{"formula": "porous organosilicate glass (SiCOH) with a CH3:Si ratio of 2:3 (Si27C18O45H54 model)", "case": "reaction Si-O + CH3OH → Si-OCH3 + H-O of one molecule with one Si-O bond, at one 1.63 Å bond selected for a low product energy, attacked Si coordinated by 3 O and 1 C, leaving O by 2 Si, Si–O–Si angle 138°", "xc": "r2SCAN+rVV10", "remark": "this method missed its lab check on reaction energies; the glass is a bond-switching model", "Gibbs free energy of reaction at 25 °C with each gas at 1 bar [eV]": 0.10, "Gibbs free energy of reaction at 400 °C with each gas at 1 bar [eV]": 0.70, "Gibbs free energy of reaction at 900 °C with each gas at 1 bar [eV]": 1.45}
{"formula": "amorphous GeSe", "case": "reaction Ge-Se + HF → Ge-F + H-Se of one molecule with one Ge-Se bond, at one 2.4 Å bond picked as typical, with the attacked Ge bonded to 2 Se and 2 Ge, and the leaving Se to 2 Ge at an angle of 96° to the bond", "xc": "r2SCAN+rVV10", "remark": "this method missed its lab check on reaction energies; a learned potential made the glass; the attacked bond doesn't fully break", "Gibbs free energy of reaction at 25 °C with each gas at 1 bar [eV]": 0.97, "Gibbs free energy of reaction at 400 °C with each gas at 1 bar [eV]": 1.52, "Gibbs free energy of reaction at 900 °C with each gas at 1 bar [eV]": 2.21}